DFT results

| Crystal | Space group | System | Method | Remark | Result |
|---|---|---|---|---|---|
| amorphous Ga-Zn oxide (Ga:Zn = 2:1) | - | O atom (neighbours Ga at 1.85 Å (which has 4 O), Ga at 1.87 Å (4 O), Ga at 2.20 Å (5 O), Zn at 2.28 Å (6 O)), defect-free, quenched sample 1, 1 eV broadening, energy scale calibrated to ZnO's measured peak | r²SCAN with half a core hole | such values missed their lab check; a learned potential made the glass | onset of the O K-edge absorption (where the cross-section reaches 0.25 Mb) 532.75 eV; centroid of the O K-edge absorption (over 528 to 548 eV) 539.05 eV; peak energy of the O K-edge absorption (the only peak) 536.2 eV |
| Mo3Si | Pm-3n | interstitial Cl, under 1 bar of Cl2, if no compound forms | r²SCAN+rVV10 on rescaled r²SCAN geometries | not checked against measurements | log10 of the solubility in Cl atoms per host atom (100 °C) -106.7; log10 of the solubility in Cl atoms per host atom (400 °C) -61.1; log10 of the solubility in Cl atoms per host atom (800 °C) -39.9 |
| gas-phase ligand exchange Zr(N(CH3)2)4 + Zn(C2H5)2 → Zr(N(CH3)2)3(C2H5) + Zn(N(CH3)2)(C2H5) | - | - | collision-limit rate theory on r²SCAN-D4//ωB97X-D3(BJ) | not checked against measurements; no saddle was found, and the real rate may be far lower | log10 of an upper bound on the rate constant in cm³ molecule⁻¹ s⁻¹ (100 °C, high-pressure limit) -18.7; log10 of an upper bound on the rate constant in cm³ molecule⁻¹ s⁻¹ (200 °C, high-pressure limit) -16.6; log10 of an upper bound on the rate constant in cm³ molecule⁻¹ s⁻¹ (300 °C, high-pressure limit) -15.1; log10 of an upper bound on the rate constant in cm³ molecule⁻¹ s⁻¹ (400 °C, high-pressure limit) -14.1 |
| bare AlN(10-10) surface | - | Ru atom (bonded to 5 C, and to 2 N and 2 Al of the surface) of adsorbed RuCp2 (with a ligand detached from its metal), 1.08 nm⁻² coverage | HSE06 ΔSCF on r²SCAN+rVV10 geometries | not checked against measurements; partly dissociated, with a bond stretched by over 18%; less sure for a transition metal in a compound | core-level Ru 3d5/2 binding-energy shift (relative to Ru bonded to 10 C in gaseous RuCp2) 0.53 eV |